First-principles data

* monoclinic LuBiSi2O7 (space group C2, monoclinic): r2SCAN Lu-site bond length averaged over the 4 nearest neighbours 2.208 Å
* monoclinic GaLuO3 (space group P2/m, monoclinic): PBEsol Lu-site bond length averaged over the 4 nearest neighbours 2.071 Å